Calculated properties

* SiH3SiH2* dissociation to SiH3* + SiH2* over the Ru/Si-terminated CsCl-type RuSi(110) slab: rev-vdW-DF2 (remark: this method missed its lab check; a bond is so stretched that an adsorbate may be little more than its pieces) activation energy (E_a) relative to the adsorbed reactant state 0.89 eV
* elementary step CH3CH(CH2)NC* + * → CH3C(CH2)NC* + H* on Ni(111): RPBE//rev-vdW-DF2 activation energy (E_a) relative to the adsorbed reactant state 0.82 eV
* *MoCl2 → *MoCl + *Cl on Mo3Si(110) (Si-terminated): rev-vdW-DF2 (remark: this method missed its lab check) activation energy (E_a) relative to the adsorbed reactant state 0.35 eV
* elementary step BCl3* + * → BCl2* + Cl* on Mo(321): r2SCAN+rVV10//rev-vdW-DF2 (remark: the same calculation in rev-vdW-DF2 missed its lab check; a reactant or product has no intact minimum) activation energy (E_a) relative to the adsorbed reactant state 0.02 eV, E_TS − E(gas-phase reactant) -2.64 eV
* ligand-to-surface H transfer converting Ta(CH3CH(CH2)CH3)F4* to Ta(CH3C(CH2)CH3)F4* + H* on Al3Ta(110) (Al-terminated): r2SCAN+rVV10//rev-vdW-DF2 (remark: the same calculation in rev-vdW-DF2 missed its lab check; the barrier may be too low, as DFT didn't follow the whole path) activation energy (E_a) relative to the adsorbed reactant state 0.55 eV
* reaction Sc(N(CH3)2)3* → Sc(CH3NCH2)(N(CH3)2)2* + H* on Al/Sc-terminated Al3Sc(111): r2SCAN+rVV10//rev-vdW-DF2 (remark: the same calculation in rev-vdW-DF2 missed its lab check) activation energy (E_a) relative to the adsorbed reactant state 0.79 eV, E_TS − E(gas-phase reactant) -2.15 eV
* dissociation of adsorbed BN into adsorbed B and N on the Ni-terminated δ-Ni2Si(100) surface (lattice parameters b < a < c): r2SCAN+rVV10//rev-vdW-DF2 (remark: the same calculation in rev-vdW-DF2 missed its lab check; the saddle has no imaginary mode on a rigid slab; the surface itself rearranges) activation energy (E_a) relative to the adsorbed reactant state 2.02 eV
* elementary step CHC* + * → C2* + H* on tetragonal WSi2(112) with Si termination: optB88-vdW//rev-vdW-DF2 (remark: the same calculation in rev-vdW-DF2 missed its lab check; a much lower path may exist) activation energy (E_a) relative to the adsorbed reactant state 1.89 eV
* elementary step N(CH3)2* + * → CH3NCH2* + H* on Ru(0001): r2SCAN+rVV10//rev-vdW-DF2 (remark: the same calculation in rev-vdW-DF2 missed its lab check) activation energy (E_a) relative to the adsorbed reactant state 0.44 eV
* reaction Al(CH3CH(CH2)CH3)(EtCp)* → Al(EtCp)* + CH3CH(CH2)CH3* on Al/Ir-terminated IrAl(110): rev-vdW-DF2 (remark: this method missed its lab check; a much lower path may exist) activation energy (E_a) relative to the adsorbed reactant state 1.67 eV
* *HCO → *CH + *O on Al3Ti(110) (Al-terminated): RPBE//rev-vdW-DF2 activation energy (E_a) relative to the adsorbed reactant state 0.15 eV
* the reaction CH3N(CH3)CH2C(CH2)O* → CH3N(CH2)CH2C(CH2)O* + H* on Cu(111): rev-vdW-DF2 (remark: this method missed its lab check) activation energy (E_a) relative to the adsorbed reactant state 1.26 eV